{"compound": "Sc3Te4(001) surface", "space_group": "#12", "system": "film 18.8 angstroms in thickness", "method": "DFT-PBEsol", "density of states within about 0.2 eV of the Fermi level [states/eV per atom]": 0.547}
{"compound": "Ge2As2Te5", "space_group": "#164", "method": "DFT-HSE06", "theoretical widest gap near the Fermi level [eV]": 0.528, "theoretical gap between filled and empty levels [eV]": 0.528}
{"compound": "IrAlO4", "space_group": "#65", "method": "DFT-PBEsol", "elastic Debye temperature [K]": 599.6}
{"compound": "La3MnGaS7", "space_group": "P63", "method": "r2SCAN+rVV10", "remark": "not the ground state", "largest spin moment on one atom [μB]": 4.399}
{"compound": "Ca2AlNbO6", "space_group": "P21/c", "method": "r2SCAN+D3(BJ)", "volume [Å³ per atom]": 11}
{"compound": "IrRh3", "space_group": "Pm-3m", "system": "Au substituting for Rh, 1 in 24", "method": "DFT-HSE06", "substitution energy [eV]": 1.1}
{"compound": "Ir3CuAl4(110) surface", "space_group": "#123", "system": "film 4.2 angstroms in thickness", "method": "DFT-PBEsol", "remark": "doubtful", "density of states within about 0.2 eV of the Fermi level [states/eV per atom]": 0.543}
{"compound": "B20 PdGa(001) surface", "system": "film 7.3 angstroms in thickness", "method": "DFT-HSE06", "work function [eV]": 4.5}